Calculated properties

Q: What does DD-r²SCAN give for the V_In defect in monoclinic InGaZnO₄ (P2/m) (ordered cation arrangement, at the In site with 6 O nearest neighbours, mean distance 2.19 Å, net magnetization 1 μB in charge state 0 and 2 μB in charge state -1, metastable structure in charge state 0) (remark: may be a broken-symmetry spin state; one charge is never the lowest (negative U); such values missed their lab check)?
A: The vertical PL energy, conduction band electron captured by the defect at q = 0 is 1.39 eV and the vertical optical transition energy for hole ionization at q = 0 is 2.69 eV.

Task: estimate the DFT-HSE06 result for the Ru_Ga defect in GaAs (spin state with total moment 1 μB for defect charge 0 and 2 μB for defect charge -1) (remark: the spin is unsure; such energies were too low in their lab check).
Answer: vertical PL energy, conduction band electron captured by the defect at q = 0 0.12 eV, Franck-Condon photoionization energy for electron release from charge -1 0.46 eV, vertical emission energy for radiative hole capture at charge state -1 0.89 eV and vertical optical transition energy for hole ionization at q = 0 1.23 eV

Task: estimate the r²SCAN+rVV10 result for PhSH adsorbed on bare β-Mo2N(001) (associative (non-dissociative) adsorption at 0.69 nm⁻²) (remark: this method missed its lab check; the surface is metastable, as it has a lower form; at best metastable, as a reacted form is lower in r2SCAN+rVV10).
Answer: E_ads (negative for stable adsorption) -3.19 eV

Task: estimate the DFT (LDA) result for 3-layer MoSe₂ with AbA BcB AbA stacking (sites labeled bottom to top, uppercase for anions, carriers induced equally by top and bottom gates, Fermi-Dirac occupations at 300 K, frozen geometry, potential in the vacuum above minus that below, each extrapolated to midway between the highest and lowest atoms) (remark: the same calculation in r2SCAN+rVV10 missed its lab check).
Answer: ΔV at n_e = 3×10¹³ cm⁻² 0.0 mV

Q: What does HSE06 on r²SCAN+rVV10 geometries give for Lu-doped antipolar orthorhombic Pbca Hf₀.₅Zr₀.₅O₂ with 18.8% Lu on the cation sites and 4.69% charge-compensating O vacancies on the O sites (fully relaxed Hf₁₃Zr₁₃Lu₆O₆₁ supercell, one special quasi-random structure) (remark: not checked against measurements; the polar phase is strongly distorted; a more distorted form of the stress-free antipolar phase is lower)?
A: The energy difference from the polar Pca2_1 phase, E − E(Pca2_1) is -11.8 meV per formula unit.

Task: estimate the ωB97X-D3(BJ) result for the oxidative addition reaction Co(CO)₃ + SiH₂Cl₂ → CoH(SiHCl₂)(CO)₃ in the gas phase.
Answer: Hirshfeld charge q_Co in reactant 1 0.06 e, length of the reacting Si–H bond in the second reactant 1.47 Å, Mayer bond index for the Si-H bond that reacts in the second reactant 0.94 and charge on the silicon centre in the second reactant by Hirshfeld partitioning 0.35 e

Task: estimate the RPBE//r²SCAN+rVV10 result for the removal of one surface atom as SiBr2(g) on initially bare Si(100), with buckled dimers (p(2×2)), after adsorbing 6.8 HBr per nm² (1.18 nm² cell) (remark: not checked against measurements; a rebuilt layer, which a real surface needn't reach; an upper bound).
Answer: ΔE_rem (minimum over sites found, any ligands supplied by the surface) 0.52 eV

Task: estimate the r²SCAN+rVV10//rev-vdW-DF2 result for CF₃ adsorbed on Rh(111) already carrying 4.0 N adatoms per square nanometre (A = 1.01 nm²) (remark: the same calculation in rev-vdW-DF2 missed its lab check on clean surfaces; the slab's lower magnetic state isn't used).
Answer: ΔE_f (vs. HF(g), CH₄(g), H₂(g)) 2.10 eV and adsorption energy relative to that on the clean surface (positive = destabilized) 0.10 eV

Task: estimate the r²SCAN ΔSCF on r²SCAN+rVV10 geometries result for an F atom (bonded to 3 Hf of the surface) of reacted WF6 (split into F5W (on Hf and O) and F (on Hf)) on bare monoclinic HfO2(-111) (coverage 0.76 per nm²) (remark: not checked against measurements; other products may be lower).
Answer: F 1s core-level shift (CLS) from the line of F bound to W in gas-phase WF₆ -2.77 eV, F 1s binding-energy shift excluding final-state relaxation, relative to F bound to W in gaseous WF₆ -1.41 eV and final-state effect on the F 1s core-electron binding energy shift from F bonded to W in gaseous WF₆ -1.36 eV

Task: estimate the LAK + Landauer transport result for S at the Σ5 (210)[001] symmetric tilt boundary in body-centred cubic Mo (substitutional solute on the Mo site, 1.13 atoms nm⁻²) (remark: the same calculation in r2SCAN missed its lab check on pure metals' clean boundaries; may not be converged).
Answer: added area-specific resistance vs. the undoped boundary 0.042 fΩ m², specific resistance 1.03 fΩ m², average reflection probability R 54.7 % and Landauer–Büttiker conductance per unit area 0.5289 ×10¹⁵ S/m²

Task: estimate the optB88-vdW//rev-vdW-DF2 result for an adlayer of Cp on Ni/Si-terminated NiSi(010) (axes b < a < c) (A = 1.73 nm²) (remark: not checked against measurements; a forced packing, past saturation).
Answer: average formation energy per adsorbate at a coverage of 5.2 nm⁻², relative to gas-phase CH₄ and H₂ 5.75 eV

Task: estimate the r²SCAN molecular dynamics result for one impact of a neutral 5 eV H atom on bare (111) face of Cu (perpendicular incidence, nominal impact point 0.1 Å from the topmost Cu, incidence axis 0.10 Å from Cu in the top layer and 1.36 Å from Cu 2.1 Å below that layer, T_s = 0 K) (remark: the total energy wasn't well conserved; one trajectory, not a mean; leaves out the loss to the electrons, which may be larger).
Answer: kinetic energy of the remaining atoms at the end of the simulation (75 fs) 0.12 eV, potential energy change at the end of the simulation (75 fs) 0.18 eV and heat carried away to the surrounding material via damping during the entire 75 fs simulation 0.00 eV

Task: estimate the PBE0-D3(BJ)//ωB97X-D3(BJ) result for the production of OH⁻ plus La(OH)₂ by dissociative attachment of a free electron to vapor-phase La(OH)₃ (remark: not checked against measurements).
Answer: thermochemical threshold at 0 K 3.41 eV

Task: estimate the RPBE result for cubic Ge (Fd-3m) (under [221] uniaxial tensile stress) (remark: the same calculation in r2SCAN missed its lab check).
Answer: ideal tensile strength (ITS, first local maximum in true stress) 11.0 GPa

Task: estimate the transition-state theory on r²SCAN+rVV10 result for the reaction N-H* + Hf(NMe2)4 → N-Hf(NMe2)3* + HNMe2 (Hf(NMe2)4 = tetrakis(dimethylamido)hafnium) at a full inhibitor layer of butanoic acid (bound by nPrCOOH + NH2* → C4H7O2* + NH3; 4.3 per nm²) on a-Si₃N₄ slab terminated by NH₂ (4.3 nm⁻²) and NH (4.3 nm⁻²) (supercell area 1.16 nm², p_gas = 10 Pa) (remark: not checked against measurements; from a constrained structure, not a true saddle; its edge-sharing tetrahedra may be unusually reactive; one patch of a glass that a learned potential made; the slab has a lower form; with estimated vibrations).
Answer: log10 of the prefactor of the reaction from the adsorbed state in s⁻¹ at 250 °C 8.6 and log10[k(250 °C)/s⁻¹] for the adsorbed precursor state reacting -37.1

Q: What does optB88-vdW//rev-vdW-DF2 give for the elementary step cyclo[C(CH₂CH₂)CHCHCHCH]* + O* -> cyclo[C(CHCH₂)CHCHCHCH]* + OH* on the Ru(10-11) surface (remark: the same calculation in rev-vdW-DF2 missed its lab check; only an estimate, as no saddle converged)?
A: The ΔE‡ from the separately adsorbed reactants is 1.16 eV.

Q: What does r²SCAN + defect scattering theory give for the Zr_Si defect in tetragonal Zr₂Si (I4/mcm) (remark: not checked against measurements)?
A: The isotropic average of the dilute-limit defect resistivity per at.% is 78.9 μΩ cm per at.%, the dilute-limit defect resistivity per at.% for current along a is 97.8 μΩ cm per at.% and the Δρ_0,c per at.% in the dilute limit is 41.1 μΩ cm per at.%.

Q: What does r²SCAN+rVV10//rev-vdW-DF2 give for cubic PtAl₂ (311) (Fm-3m) (outer planes as cut: Al/Al/Pt/Al at depths of 0.0/0.9/1.3/1.8 Å) (remark: not checked against measurements)?
A: The work function Φ is 4.16 eV.

Task: estimate the DFT-r2SCAN result for polar orthorhombic (Pca21) HfO2 with Sc on 3.12% of the cation sites and Nb on 3.12% of the cation sites (stress-free, one quasi-random Hf30ScNbO64 cell) (remark: not checked against measurements).
Answer: unit-cell parameter a 5.244 Å, b 5.024 Å and unit-cell parameter c 5.056 Å

Q: What does LAK on r²SCAN geometries give for an O vacancy holding two H (charge +1; as two H on metals; the missing O was bonded to 4 Zn; nearest metals Zn at 1.8 Å, Zn at 1.9 Å, Zn at 2.3 Å, Zn at 2.4 Å and Zn at 3.1 Å) in a-InZnO (In:Zn = 1:5) (remark: not checked against measurements; a learned potential made the glass; the structure isn't a minimum in HSE06; this form is never the stable one in HSE06)?
A: The root-mean-square width of the entire electron spin resonance spectrum arising from indium, gallium and hydrogen hyperfine interactions is 9.9 mT, the overall ESR hyperfine broadening from In, Ga and H nuclei (standard deviation σ, single dominant nucleus excluded) is 5.9 mT and the normalized participation ratio of the spin density (~150-atom cell) is 0.086.

Q: What does DFT-r2SCAN give for the Zrᵢ defect in orthorhombic ZrSi₂ (Cmcm) (remark: this method missed its lab check on diffusion in compounds; a lower path may exist)?
A: The E_m (∥ a) is 0.66 eV, the total activation enthalpy of diffusion along [100], ΔH_f + ΔH_m, at stoichiometry and 300 °C is 6.92 eV, the transition-state energy for migration along the a axis, referenced to the unreconstructed defect is 0.66 eV, the E_m along b is 4.32 eV, the activation energy for diffusion along b (formation + migration), stoichiometric crystal at 300 °C is 10.58 eV and the saddle-point energy relative to the unreconstructed defect, along b is 4.32 eV.

Task: estimate the RPBE-D3//r²SCAN+rVV10 result for SiCl₄ precursor or reactant on an unpassivated β-Ga₂O₃(010) surface (coverage 0.73 per nm², reacted: split into SiCl2 (on O) and 2 × Cl (on Ga), 2 Si-Cl bonds opened) (remark: not checked against measurements; the surface is metastable, as it has a lower form; other products may be lower).
Answer: reactive chemisorption energy, gas-phase reference (negative = exothermic) -4.30 eV

Task: estimate the harmonic transition-state theory on RPBE//rev-vdW-DF2 result for the reaction CuI* + Al* → AlI* + Cu* on Al-terminated θ-CuAl2(001) (remark: the saddle is only one stage's, and another may be higher; a lower minimum lies just before the saddle; DFT didn't follow the whole path).
Answer: log10 of the forward reaction rate per site in s⁻¹ at unit coverages and 200 °C 7.1, log10 of the forward reaction rate per site in s⁻¹ at unit coverages and 300 °C 8.2 and log10 of the forward reaction rate per site in s⁻¹ at unit coverages and 400 °C 8.9

Q: What does r²SCAN on HSE06 geometries give for the Al_Ti defect in anatase (TiO₂) (charge 0, spin 1/2, about Cs symmetry, nucleus: O with 1 Al at 1.94 Å and 2 Ti at 2.07 to 2.28 Å, with the most spin) (remark: a lower, rearranged state exists)?
A: The ¹⁷O NQCC is -13.1 MHz and the net spin within the atom's Voronoi cell is 0.811 electrons.